First-principles data

DFT-PBEsol run on S diffusion in bulk Ir (remark: the same calculation in r2SCAN missed its lab check) finished: energy of the substitutional S above the most stable state of S there = 0.00 eV, energy of the pair of substitutional S and a vacancy on Ir sites above the most stable state of S there = 1.05 eV